DFT results

The (110) facet of HfCoSi (space group F-43m) (6.1 Å film) was studied in PBE, where its net magnetic moment μ equals 0.0 Bohr magnetons per atom.
Si<sub>2</sub>SbAs<sub>3</sub>O<sub>14</sub> (space group P3) was studied in PBE, where its calculated E<sub>gap</sub> equals 2.3 eV.
PtAuMg<sub>6</sub> (space group P-6m2) was studied in EAM (force field), where its G<sub>Hill</sub> equals 22.52 GPa, its Young's modulus E in the Hill approximation equals 59.90 GPa and its highest Gamma-point phonon wavenumber of the calculated cell equals 322.9 cm-1.
SnPtS<sub>2</sub>Se<sub>2</sub> (space group Pm) was studied in PET-MAD-S 1.6+D3(BJ) (machine-learned potential), where its volume per atom equals 22 Å³ per atom.
Within r²SCAN+D3(BJ), a V<sub>As</sub><sup>×</sup> center (site 4 of 5) in Ga<sub>4</sub>AlAs<sub>5</sub> (space group R3m) (40-atom cell) (remark: doubtful) is found to have a total spin moment per cell of 0.926 μ_B.
Ca<sub>2</sub>HfGeO<sub>6</sub> (space group Fm-3m) was studied in PBE, where its formation energy from the elements equals -2.8 eV/atom.
YNbN2S (space group P-6m2) was studied in PBEsol, where its volume per atom equals 14 Å³ per atom.
Within PBEsol, B2PSb (space group P-4m2) is found to have a volume per atom of 14 Å³ per atom.